First-principles data

## trigonal ZnCaO2(10-10) surface (space group P3121), 6.3 Å film
DFT (r2SCAN) results
EA: 2.17 eV

## tetragonal TiSr2O3F2(100) surface (space group P4/nmm), 7.5 Å film
hybrid DFT (HSE06) results
EA: 1.58 eV

## monoclinic AlB5N6(100) surface (space group C2), 7.9 Å film
HISS results
EA: 4.00 eV

## tetragonal AlInSb2(100) surface (space group P-4m2), 15.7 Å film
DFT (r2SCAN) results
EA: 4.01 eV

## cubic Rb3Bi (space group Fm-3m), (110) surface, 12.6 Å film
DFT (PBEsol) results
EA: 2.41 eV

## InGaAs2 (space group Pmc21), (010) surface, 7.2 Å film
r2SCAN+D3(BJ) results
EA: 3.75 eV

## tetragonal Ga2AsBi(110) surface (space group I-42d), 14.9 Å film
EV93 results
EA: 3.59 eV

## orthorhombic sodium nickel dioxide (NaNiO2) (space group Pmmn), (010) slab, 6.8 Å film
DFT (r2SCAN) results
EA: 3.83 eV

## orthorhombic AlBiO3(001) surface (space group Pcca), 19.6 Å film
DFT (LDA) results
EA: 3.96 eV

## rhombohedral Sb2S2Te (space group R3m), nanosheet, 2 layers
rVV10 results
remark: doubtful
EA: 4.39 eV

## monoclinic AuScBaSe3(010) surface (space group P21/m), 8.1 Å film
DFT (PBEsol) results
EA: 3.47 eV

## MgZn3O4 (space group I4/mmm), (100) surface, 10.6 Å film
r2SCAN+D4 results
EA: 3.18 eV

## monoclinic SbAlTe3(010) surface (space group P21/m), 6.1 Å film
DFT (r2SCAN) results
EA: 4.43 eV

## RaO, (11-20) film, about 12 Å thick, with Sr for the outermost Ra
DFT (PBEsol) results
EA: 0.98 eV

## tetragonal PbB2Se4(100) surface (space group I422), 14.8 Å film
HISS+SOC results
EA: 4.59 eV

## Li2TeS3 (space group P21/c), (001) surface, 11.5 Å film
hybrid DFT (HSE06) results
EA: 4.18 eV

## GaBNP (space group C2/m), sheet, 3 layers
DFT (LDA) results
EA: 4.41 eV

## rutile titanium(IV) oxide(110) surface, 13.0 Å film
DFT (r2SCAN) results
EA: 5.27 eV
measured: TiO2 (rutile, P42/mnm): electron affinity = 4 eV

## monoclinic PbCs2Br4(100) surface (space group C2/m), 6.2 Å film
DFT (LDA) results
EA: 2.38 eV

## rhombohedral BiKSSe(11-20) surface (space group R3m), 6.2 Å film
hybrid DFT (HSE06) results
EA: 3.11 eV

## orthorhombic NaCN4H3O (space group Pmma), nanosheet, 2 layers
MS1 results
EA: 1.64 eV

## trigonal Ti2Al2BaO8(10-11) surface (space group P-3), 12.3 Å film
DFT (r2SCAN) results
EA: 1.94 eV

## monoclinic Al5P4As(010) surface (space group Cm), 5.8 Å film
hybrid DFT (HSE06) results
EA: 4.96 eV

## tetragonal CuCaAs(110) surface (space group I41md), 7.2 Å film
HSEsol+SOC results
remark: doubtful: this k-mesh is coarse for a metal
EA: 3.45 eV

## monoclinic calcium metavanadate (CaV2O6) (space group C2/c), (110) slab, 14.0 Å film
DFT (r2SCAN) results
EA: 3.78 eV

## orthorhombic GaNi2AgF8(100) surface (space group Cmmm), 10.0 Å film
DFT (PBEsol) results
EA: 6.16 eV

## PtSSe (space group P-3m1), sheet, 4 layers
optB88-vdW results
EA: 5.22 eV

## rhombohedral ZnCd3MgTe5(11-20) surface (space group R3m), 6.8 Å film
DFT (PBEsol) results
EA: 3.64 eV

## orthorhombic WRuO5(110) surface (space group Amm2), 4.0 Å film
hybrid DFT (HSE06) results
remark: doubtful: the run may have ended in a false, metastable or unconverged electronic or spin state
EA: 7.53 eV

## trigonal InCu2LaO4(11-20) surface (space group P-3m1), 5.4 Å film
hybrid DFT (HSE06) results
EA: 3.08 eV

## hexagonal CeBaN2(11-20) surface (space group P63/mmc), 7.3 Å film
HISS results
EA: 0.94 eV

## monoclinic ThLi2K2S4(010) surface (space group C2/m), 4.1 Å film
GAM results
EA: 2.21 eV